DFT results

r2SCAN gives RuAlSi in P-1 a minimum ruthenium–silicon bond distance d<sub>min</sub> of 2.49 Å and a minimum aluminum–silicon bond distance d<sub>min</sub> of 2.51 Å. r2SCAN+U+rVV10 gives CoSn<sub>2</sub>F<sub>6</sub>·6H<sub>2</sub>O in #2 a minimum oxygen–hydrogen bond distance d<sub>min</sub> of 0.98 Å, a minimum hydrogen–fluorine bond distance d<sub>min</sub> of 1.62 Å, a minimum cobalt–oxygen bond distance d<sub>min</sub> of 2.05 Å and a minimum tin–fluorine bond distance d<sub>min</sub> of 2.07 Å. r2SCAN predicts that Zn<sub>3</sub>PdRh<sub>2</sub>Zr<sub>3</sub> in #189 has a minimum palladium–zinc bond distance d<sub>min</sub> of 2.56 Å, a minimum rhodium–zinc bond distance d<sub>min</sub> of 2.66 Å and a minimum zirconium–rhodium bond distance d<sub>min</sub> of 2.77 Å. r2SCAN predicts that Ti<sub>2</sub>Y<sub>2</sub>KO<sub>5</sub>S<sub>2</sub> in #123 has a minimum titanium–oxygen bond distance d<sub>min</sub> of 1.80 Å, a minimum yttrium–oxygen bond distance d<sub>min</sub> of 2.29 Å, a minimum yttrium–sulfur bond distance d<sub>min</sub> of 2.96 Å and a minimum potassium–sulfur bond distance d<sub>min</sub> of 3.44 Å. r2SCAN gives godlevskite (Ni<sub>9</sub>S<sub>8</sub>) a minimum nickel–sulfur bond distance d<sub>min</sub> of 2.15 Å. r2SCAN+rVV10 gives YGdO<sub>2</sub>Br<sub>2</sub> in #99 a minimum yttrium–oxygen bond distance d<sub>min</sub> of 2.23 Å, a minimum gadolinium–oxygen bond distance d<sub>min</sub> of 2.26 Å, a minimum gadolinium–bromine bond distance d<sub>min</sub> of 3.16 Å and a minimum yttrium–bromine bond distance d<sub>min</sub> of 3.17 Å. r2SCAN predicts that Sr3PtSn3 in C2/m has a minimum platinum–tin bond distance d<sub>min</sub> of 2.74 Å, a Sn–Sn nearest-neighbor distance of 2.94 Å, a minimum strontium–tin bond distance d<sub>min</sub> of 3.34 Å and a minimum strontium–platinum bond distance d<sub>min</sub> of 3.36 Å. r2SCAN+rVV10 gives europium(III) iodide (EuI<sub>3</sub>) in #63 a minimum europium–iodine bond distance d<sub>min</sub> of 3.15 Å. r2SCAN+rVV10 gives TbPr<sub>2</sub>Tl<sub>3</sub>S<sub>6</sub> in #12 a minimum terbium–sulfur bond distance d<sub>min</sub> of 2.77 Å, a minimum praseodymium–sulfur bond distance d<sub>min</sub> of 2.86 Å and a minimum thallium–sulfur bond distance d<sub>min</sub> of 3.20 Å. r2SCAN+rVV10 predicts that SrRbBr<sub>2</sub>Cl in #63 has a minimum strontium–chlorine bond distance d<sub>min</sub> of 2.86 Å, a minimum strontium–bromine bond distance d<sub>min</sub> of 3.05 Å and a minimum rubidium–chlorine bond distance d<sub>min</sub> of 3.27 Å. r2SCAN predicts that CuPdNb<sub>2</sub> in #123 has a Nb–Nb nearest-neighbor distance of 2.75 Å and a minimum palladium–copper bond distance d<sub>min</sub> of 2.75 Å. r2SCAN gives IrMn<sub>4</sub>Mo in #216 a Mn–Mn nearest-neighbor distance of 2.37 Å, a minimum manganese–iridium bond distance d<sub>min</sub> of 2.79 Å and a minimum molybdenum–manganese bond distance d<sub>min</sub> of 2.79 Å. r2SCAN+rVV10 predicts that AlLiNa<sub>2</sub>Sb<sub>2</sub> in #72 has a minimum aluminum–antimony bond distance d<sub>min</sub> of 2.72 Å, a minimum lithium–antimony bond distance d<sub>min</sub> of 2.84 Å and a minimum sodium–antimony bond distance d<sub>min</sub> of 3.18 Å. r2SCAN+rVV10 predicts that OsRbCl<sub>6</sub> in #166 has a minimum osmium–chlorine bond distance d<sub>min</sub> of 2.31 Å and a minimum rubidium–chlorine bond distance d<sub>min</sub> of 3.41 Å. r2SCAN predicts that CaFe2AsP in I4mm has a minimum iron–phosphorus bond distance d<sub>min</sub> of 2.28 Å, a minimum iron–arsenic bond distance d<sub>min</sub> of 2.41 Å and a minimum calcium–phosphorus bond distance d<sub>min</sub> of 3.14 Å. r2SCAN predicts that In<sub>3</sub>Au<sub>2</sub>RhY<sub>3</sub> in #189 has a minimum rhodium–indium bond distance d<sub>min</sub> of 2.75 Å, a minimum gold–indium bond distance d<sub>min</sub> of 2.93 Å and a minimum yttrium–gold bond distance d<sub>min</sub> of 3.05 Å. r2SCAN predicts that GaCuIrNi in #216 has a minimum iridium–copper bond distance d<sub>min</sub> of 2.53 Å, a minimum nickel–copper bond distance d<sub>min</sub> of 2.53 Å and a minimum nickel–gallium bond distance d<sub>min</sub> of 2.53 Å. r2SCAN gives K<sub>3</sub>PuB<sub>2</sub>O<sub>6</sub> in #12 a minimum boron–oxygen bond distance d<sub>min</sub> of 1.38 Å, a minimum plutonium–oxygen bond distance d<sub>min</sub> of 2.37 Å and a minimum potassium–oxygen bond distance d<sub>min</sub> of 2.68 Å. r2SCAN gives Sc<sub>6</sub>P<sub>2</sub>OS<sub>3</sub> in #12 a minimum scandium–oxygen bond distance d<sub>min</sub> of 2.26 Å, a minimum scandium–phosphorus bond distance d<sub>min</sub> of 2.53 Å and a minimum scandium–sulfur bond distance d<sub>min</sub> of 2.57 Å. r2SCAN predicts that V2Co9Al in P4/mmm has a minimum vanadium–cobalt bond distance d<sub>min</sub> of 2.45 Å, a Co–Co nearest-neighbor distance of 2.47 Å and a minimum cobalt–aluminum bond distance d<sub>min</sub> of 2.51 Å. r2SCAN gives GaNi<sub>2</sub>Y in #51 a minimum nickel–gallium bond distance d<sub>min</sub> of 2.38 Å, a Ni–Ni nearest-neighbor distance of 2.48 Å and a minimum yttrium–nickel bond distance d<sub>min</sub> of 2.73 Å. r2SCAN predicts that TlNpSbO6 in Imma, No. 74 has a minimum antimony–oxygen bond distance d<sub>min</sub> of 1.97 Å, a minimum neptunium–oxygen bond distance d<sub>min</sub> of 2.04 Å and a minimum thallium–oxygen bond distance d<sub>min</sub> of 2.66 Å. r2SCAN gives Os<sub>2</sub>NdLaP<sub>2</sub>O<sub>2</sub> in #99 a minimum neodymium–oxygen bond distance d<sub>min</sub> of 2.34 Å, a minimum osmium–phosphorus bond distance d<sub>min</sub> of 2.34 Å and a minimum lanthanum–oxygen bond distance d<sub>min</sub> of 2.36 Å. r2SCAN predicts that Pt<sub>7</sub>YSb<sub>2</sub> in #139 has a minimum platinum–antimony bond distance d<sub>min</sub> of 2.68 Å and a minimum yttrium–platinum bond distance d<sub>min</sub> of 2.85 Å. r2SCAN predicts that ZnPt<sub>2</sub>TiCa in #119 has a minimum platinum–zinc bond distance d<sub>min</sub> of 2.57 Å, a minimum titanium–platinum bond distance d<sub>min</sub> of 2.57 Å and a minimum calcium–platinum bond distance d<sub>min</sub> of 3.15 Å. r2SCAN+rVV10 gives BaScBi2 in C2/m a minimum scandium–bismuth bond distance d<sub>min</sub> of 2.93 Å and a minimum barium–bismuth bond distance d<sub>min</sub> of 3.44 Å. r2SCAN+rVV10 gives C<sub>7</sub>NBrF<sub>4</sub> in #33 a minimum carbon–nitrogen bond distance d<sub>min</sub> of 1.16 Å, a minimum carbon–fluorine bond distance d<sub>min</sub> of 1.33 Å, a C–C nearest-neighbor distance of 1.38 Å and a minimum carbon–bromine bond distance d<sub>min</sub> of 1.86 Å. r2SCAN predicts that AlPtPdSc in #216 has a minimum palladium–aluminum bond distance d<sub>min</sub> of 2.75 Å, a minimum scandium–palladium bond distance d<sub>min</sub> of 2.75 Å and a minimum scandium–platinum bond distance d<sub>min</sub> of 2.75 Å. r2SCAN+rVV10 gives AuIr2Te4 in Fd-3m, No. 227 a minimum iridium–tellurium bond distance d<sub>min</sub> of 2.65 Å and a minimum gold–tellurium bond distance d<sub>min</sub> of 2.69 Å. r2SCAN+rVV10 predicts that AlAuS<sub>2</sub> in #72 has a minimum aluminum–sulfur bond distance d<sub>min</sub> of 2.28 Å and a minimum gold–sulfur bond distance d<sub>min</sub> of 2.34 Å. r2SCAN predicts that YMg4Au2 in P42/mnm has a minimum magnesium–gold bond distance d<sub>min</sub> of 2.73 Å and a minimum yttrium–gold bond distance d<sub>min</sub> of 3.13 Å. r2SCAN+rVV10 predicts that C<sub>20</sub>H<sub>16</sub>FeN<sub>6</sub>O<sub>10</sub> in #2 has a minimum oxygen–hydrogen bond distance d<sub>min</sub> of 0.97 Å, a minimum nitrogen–hydrogen bond distance d<sub>min</sub> of 1.02 Å, a minimum carbon–hydrogen bond distance d<sub>min</sub> of 1.08 Å, a minimum carbon–oxygen bond distance d<sub>min</sub> of 1.23 Å, a minimum carbon–nitrogen bond distance d<sub>min</sub> of 1.33 Å and a C–C nearest-neighbor distance of 1.38 Å.